* CoPtSi2 [Pmn21], (100) facet, thickness t = 10.3 Å: MACE-MPA-0 (machine-learned potential) surface energy γ 1.9 J/m2
* Al4P2AsSb [R3m], (11-20) surface, 8.1 Å film: PBE surface energy γ 0.6 J/m2
* C54 TiGe2, (001) facet, thickness t = 4.4 Å: PBE surface energy γ 1.3 J/m2
* α-Bi, (11-20) facet, thickness t = 9.2 Å: PBE surface energy γ 0.3 J/m2 [experiment: Bi (phase not stated): mean surface energy = 0.5 J/m² (513 K)]
* chalcopyrite BeSiN2 [I-42d], (110) facet, thickness t = 7.2 Å: SevenNet-0 (machine-learned potential) surface energy γ 2.2 J/m2
* InGaNSb [R3m], (11-20) facet, thickness t = 5.8 Å: LDA surface energy γ 0.6 J/m2
* ZnSiN2 [P3m1], (11-20) facet, thickness t = 6.1 Å: PET-OMat-S (machine-learned potential) surface energy γ 1.0 J/m2
* PtNiGeSi [P21/m], (010) surface, 3.6 Å film: PBEsol (remark: doubtful: it includes the strain energy of another functional's geometry) surface energy γ 1.3 J/m2
* NaCl-type LiI, (110) facet, thickness t = 10.6 Å: PBE surface energy γ 0.2 J/m2
* Co2CrSi [Fm-3m], (110) surface, 6.0 Å film: BLYP (remark: doubtful: it includes the strain energy of another functional's geometry) surface energy γ 1.6 J/m2
* TaNbO5 [P21/m], (010) facet, thickness t = 3.9 Å: PBE surface energy γ 0.5 J/m2
* MgZn2O3 [P3m1], (11-20) surface, 6.4 Å film: LDA surface energy γ 1.4 J/m2